Simulation summary

| crystal | space group | method | result |
|---|---|---|---|
| monoclinic B2OS2 | C2/c, monoclinic | r²SCAN+rVV10 | net magnetization 0.00 μB/atom |
| Cs4HgTeF4 | P3m1 | rev-vdW-DF2 | ΔE_f -2.18 eV atom⁻¹ |
| trigonal Cl6LaLiPb | P3, trigonal | r²SCAN | electronic contribution to the dielectric constant from r2SCAN 4.03 |
| triclinic F8Hg3MoO2Ti | P-1, triclinic | r²SCAN with independent particles and HSE06's gap, at 589 nm | refractive-index anisotropy Δn at 589 nm (when below the direct energy gap) 0.653; refractive index at 589 nm (for photon energies below the direct gap) 2.15 |